AuTa₃ in Cmmm by r²SCAN -> incompressibility 204 GPa
W2VC2Si in Cm by GGA-PBEsol -> incompressibility 234 GPa
Li₄Cu₃Au in P4/mmm by GGA-PBEsol -> incompressibility 66 GPa
Ag9Au in P4/mmm by PET-OMat-S (machine-learned potential) -> incompressibility 91 GPa
AuAsS in Pnma by GGA-PBEsol -> incompressibility 69 GPa
Al₉Pt₂Sr in P6/mmm by PET-OMat-S (machine-learned potential) -> incompressibility 83 GPa
ZnCo₃ in P4/mmm by MACE-MPA-0 (machine-learned potential) -> incompressibility 170 GPa
Fe6SnGe in P4/mmm by GGA-PBEsol -> incompressibility 195 GPa
PbCaTe₂ in P4/mmm by LDA -> incompressibility 49 GPa
ordered MgLaAuSi₁.₅Ge₀.₅ in C2 by GGA-PBEsol -> incompressibility 91 GPa
Tl₂LaAcSe₄ in P2/m by MACE-MPA-0 (machine-learned potential) -> incompressibility 34 GPa
BiPbCu in F4̄3m by GGA-PBEsol -> incompressibility 64 GPa
CuTiGe in P4/nmm by GGA-PBEsol -> incompressibility 151 GPa
MgAg3 in Pmmm by GGA-PBEsol -> incompressibility 93 GPa
B2 RuAl in Pm-3m by PET-OMAD-S (machine-learned potential) -> incompressibility 205 GPa; vs expt.: bulk modulus 208 GPa
Cd7S2Se2Te3 in R3m by PET-OMat-S (machine-learned potential) -> incompressibility 41 GPa